Simulation summary

pristine 4H-SiC(112̄0) slab after HF adsorption at 0.9 per nm², surface area of 1.07 nm² per cell | r²SCAN+rVV10 | mean net atomic charge (Bader) of added H with 1 C neighbors: 0.05 e | r(H-C), average bond length for added H atoms bonded to 1 C: 1.098 Å
pristine bixbyite Y₂O₃(111) after O-to-S substitution at 1.5 sites per nm², surface area of 1.94 nm² per cell | r²SCAN+rVV10 | mean net atomic charge (Bader) of added S with 3 Y neighbors: -1.38 e | r(S-Y), average bond length for added S atoms bonded to 3 Y: 2.678 Å
GaN(10-10), with one OH on each top Ga and one H on each top N, after adsorbing 2.0 HCl per nm², 0.99 nm² cell | r²SCAN+rVV10 | mean net atomic charge (Bader) of added Cl with 1 Ga neighbors: -0.63 e | r(Cl-Ga), average bond length for added Cl atoms bonded to 1 Ga: 2.186 Å
initially bare Ir(100), after adsorbing 0.9 N per nm², 1.18 nm² cell | r²SCAN+rVV10 | mean net atomic charge (Bader) of added N with 4 Ir neighbors: -0.86 e | r(N-Ir), average bond length for added N atoms bonded to 4 Ir: 2.089 Å
initially bare InP(110), after adsorbing 1.4 Cl per nm², 1.47 nm² cell | r²SCAN+rVV10 (remark: a rebuilt layer, which a real surface needn't reach) | mean net atomic charge (Bader) of added Cl with 2 In neighbors: -0.62 e | r(Cl-In), average bond length for added Cl atoms bonded to 2 In: 2.560 Å